| compound | space group | case | functional | remark | formation energy [eV] |
|---|---|---|---|---|---|
| Bi2 Pd1 Sn6 | P31m, no. 157 | neutral interstitial Bi, 27-atom cell, from the pure elements | DFT (r2SCAN) | doubtful: a label or description may not fit the structure that was computed | 0.5 |
| C2 Hf3 Mo1 Si2 | P3m1, no. 156 | neutral Hf monovacancy (site 3 of 3), 32-atom cell, from the pure elements | PET-MAD-S 1.6 (machine-learned potential) | - | 3.8 |
| N4 Ta1 Zr3 | R-3m, no. 166 | neutral Zr monovacancy (site 1 of 2), 32-atom cell, from the pure elements | r²SCAN+SOC | doubtful: it includes the strain energy of another functional's geometry | 2.4 |
| Cd3ZnS4 | R3m | neutral Zn interstitial, 32-atom cell, from the pure elements | MACE-MPA-0 (machine-learned potential) | - | 1.9 |
| Ge1 S3 Se3 Y8 | R-3m, no. 166 | neutral Se monovacancy, 30-atom cell, from the pure elements | hybrid DFT (HSE06) | doubtful: it includes the strain energy of another functional's geometry | 4.3 |
| InAl3B2P6 | P3m1 | neutral B vacancy (site 1 of 2), 36-atom cell, from the pure elements | DFT (r2SCAN) | - | 1.8 |
| Ga2 Pt2 Rh1 | P-3m1, no. 164 | neutral antisite Rh on the Ga sublattice, 45-atom cell, from the pure elements | DFT (r2SCAN) | - | 3.1 |
| In2 Ni1 Te4 | I-4, no. 82 | neutral antisite Te on the In sublattice (site 1 of 2), 35-atom cell, from the pure elements | PET-OMat-S (machine-learned potential) | - | 1.2 |
| B2 Fe2 Gd1 | I4/mmm, no. 139 | neutral antisite Gd on the Fe sublattice, 25-atom cell, from the pure elements | DFT (r2SCAN) | doubtful: it includes the strain energy of another functional's geometry | 4.8 |
| Ir2AuTe4 | Fd-3m | neutral Ir vacancy, 56-atom cell, from the pure elements | hybrid DFT (HSE06) | doubtful: it includes the strain energy of another functional's geometry | 3.0 |
| Br3 Cl3 Ti2 | P-62m, no. 189 | neutral Br monovacancy, 24-atom cell, from the pure elements | PET-OMat-S+D3(BJ) (machine-learned potential) | - | 2.9 |
| Ca3 In8 Mg3 | C2/m, no. 12 | neutral Mg monovacancy (next to 6 In and 2 Mg), 28-atom cell, from the pure elements | hybrid DFT (HSE06) | doubtful: it includes the strain energy of another functional's geometry | 0.4 |